crystal	space group	system	functional	result
Li8CuAg2AuSb4	I-42m	-	r2SCAN	modulus of rigidity 29 GPa; Young modulus 73 GPa
InSb$_3$O$_6$	P2$_1$/c	-	HSE06	computed direct band gap 2.54 eV
ScSe$_2$	C2/m	-	HSE06 with spin-orbit coupling where it matters, over all directions	m$_e$* 0.46 m₀
quadruple perovskite Ti$_4$Hg$_3$PbO$_{12}$	Im-3	-	a fit to the RPA's screening (on r2SCAN's bands)	screening parameter 1.44 Å⁻¹
PdBaP$_2$O$_7$	Pnma	-	r2SCAN+rVV10	E$_f$ -2.39 eV per atom
GeSiSe3	C2/m	-	r2SCAN+rVV10	volume 25.2 Å³/atom
MgBeSi	P63/mmc	-	r2SCAN	√⟨v_F²⟩ 7.11 10⁵ m/s; ω$_p$,a 2.71 eV; b-axis plasma energy ħω_p 2.71 eV; plasma frequency along the c axis 4.14 eV
Hf$_2$In$_8$O$_{15}$	C2/c	(110) surface	r2SCAN	work function Φ 4.79 eV
CoFe$_2$	I4/mmm	-	r2SCAN	mass per unit volume 8.22 g/cm³; decomposition energy ΔE$_d$ (compound minus competing phases) -1 meV/atom; cohesive energy 4.84 eV per atom; DOS(E$_F$) 0.30 per eV per atom
YOI	P4/nmm	-	r2SCAN+rVV10	bulk modulus B 37 GPa
ordered Hf$_{0.5}$Ti$_{0.5}$S$_3$	P-1	-	TASK	computed bandgap energy 1.17 eV
RhZrSi	P-62m	spin-orbit: if heavy	anisotropic Eliashberg theory in r2SCAN	anisotropic Eliashberg T$_c$ (r2SCAN, with any spin-orbit correction) 3.8 K